Simulation summary

(Ge, Ce)-codoped t-ZrO₂ (P42/nmc) with dopants on 3.12% and 3.12% of cation sites, respectively, cell and ions relaxed to zero stress, single Zr₃₀GeCeO₆₄ SQS cell / r2SCAN+rVV10 / Born effective charge Z* of Ge (average) 3.86 e / Born effective charge Z* of Zr (average) 5.46 e / Born effective charge Z* of Ce (average) 5.38 e / Born effective charge Z* of O (average) -2.70 e